DFT results

Crystal & Space group & Method & Remark & Hole mass (harmonic mean over directions) [m_e] \\
\hline
Ba₂Zn₂O₂SeTe & P3m1, No. 156 & r2SCAN & - & 0.360 \\
ordered AgGe₀.₅Si₀.₅S₂ & Pmn2₁, No. 31 & TASK & doubtful & 0.786 \\
ordered Mg₀.₂Cd₀.₈Se & Cm, No. 8 & r2SCAN+D4 & - & 0.344 \\
NaLi3C2O6 & P-3m1 & r2SCAN & doubtful & 1.721 \\